DFT results

PBE run on GeSi7 (P-4m2), (001) biaxial strain, ε = -1% finished: volume per atom = 21 Å^3/atom
PBEsol run on GaInNAs (R3m) finished: mass density = 6.032 g/cm^3, mean nearest-neighbor separation = 2.129 Å, lattice parameter a = 3.754 Å, unit-cell edge length c = 18.51 Å, average distance from the N site to its 4 nearest neighbors = 2.176 Å